Computed values

| Compound | Case | Method | Remark | Activation barrier [eV] | Reverse barrier (from the adsorbed products) [eV] | Overall barrier (largest rise from any state to a later one, desorption included) [eV] |
|---|---|---|---|---|---|---|
| otherwise H-saturated Si(111) | reaction Br* + H* → HBr(g) (recombinative desorption) at two neighbouring top atoms (Ge-Br and Ge-H), surface cell area 1.15 nm² | HSE06-D3(BJ)//r²SCAN+rVV10 | r2SCAN+rVV10 missed its lab check on barriers | 2.47 | 0.06 | 2.74 |